Computed values

Calculations on a surface Rh atom (bonded to 9 Rh, and to Zn of the adsorbate; level with the adsorbate-free surface's top heavy atom; one of 3 alike) beside the adsorbed product of the step ZnEt2 → ZnEt* + Et* on clean Rh(111) (adsorbed at an areal density of 1.01/nm²) with PBEsol ΔSCF on r2SCAN+rVV10 geometries (remark: its lab check passed, but had no case like this; the product may have lower forms) yield a binding energy of the Rh 3d5/2 photoemission line (zero at the Fermi level, calibrated using one measured line) of 306.79 eV and an E_B(Rh 3d5/2) − E_B(substrate Rh 3d5/2) of -0.42 eV.